Calculated properties

Within transition-state theory on r²SCAN+rVV10, Ir/Ir(111), single adatom at an A-type step with alternating Ir and Mg edge atoms (remark: this method missed its lab check on barriers; the adatom is metastable, as it's lower once it enters or rearranges the surface; the added element's arrangement is assumed) is found to have a single-path hop rate of a step-attached adatom along the step foot at 25 °C of 1.7e-12 s⁻¹, a single-path hop rate of a step-attached adatom along the step foot at 100 °C of 1.3e-07 s⁻¹, a single-path hop rate of a step-attached adatom along the step foot at 250 °C of 0.049 s⁻¹ and a single-path hop rate of a step-attached adatom along the step foot at 400 °C of 60 s⁻¹.
A Ga atom (neighbours O at 1.85, 1.86 and 1.88 Å; H at 1.70 Å; nearest metal Ga at 3.14 Å; 1.7 Å from the defect) at an O vacancy holding one H (charge +1; as H on metal; the missing O was bonded to 2 Ga and 1 Zn; nearest metals Ga at 1.8 Å, Ga at 2.1 Å, Ga at 3.2 Å, Zn at 3.4 Å and Zn at 3.4 Å) in amorphous In-Ga-Zn oxide (In:Ga:Zn = 1:1:2) was studied in r²SCAN ΔSCF (remark: not checked against measurements; a learned potential made the glass; includes a lasting rearrangement of the glass; without the cell's charged background, about 0.2 eV higher per unit of positive charge), where its Ga 2p binding energy relative to the average for gallium in the defect-free film equals 0.60 eV.
Within transition-state theory on rev-vdW-DF2//r²SCAN+rVV10, the reaction HfCp(OMe)3 → C8H13HfO3* + H* (by C-H scission; HfCp(OMe)3 = (cyclopentadienyl)trimethoxohafnium) at a full inhibitor layer of acetylacetone (enol) (bound by Hacac → C5H7O2* + ½ H2; 2.5 per nm²) on pristine Ru(0001) (1.57 nm² supercell, gas pressure 10 Pa) (remark: not checked against measurements; the inhibitors move aside, over an unknown barrier; with estimated vibrations) is found to have an Arrhenius activation energy of the reaction from the adsorbed state at 250 °C of 1.02 eV, a common logarithm of the forward reaction rate coefficient (per second, from the adsorbed state) at 250 °C of -1.4, a log10(k_rev/s⁻¹) at 250 °C of 10.0 and a decadic logarithm of the reaction probability per incident molecule at 250 °C of -13.6.
Within RPBE//rev-vdW-DF2, SiHF* → SiH* + F* on Mo(110) is found to have an Ea from the adsorbed reactant of 0.99 eV.